First-principles data

| compound | case | method | remark | classical capture barrier from the configuration-coordinate curves (hole capture at charge 0) [eV] | Marcus capture barrier (hole capture at charge 0) [eV] |
|---|---|---|---|---|---|
| baddeleyite-type HfO2 | pair made of a fluorine interstitial defect and a hydrogen interstitial defect, net spin 1 μB at charge +1 and 0 μB at charge 0 | HISS | the host also self-traps holes; such barriers missed their lab check, and real ones can be far lower | 0.01 | 0.01 |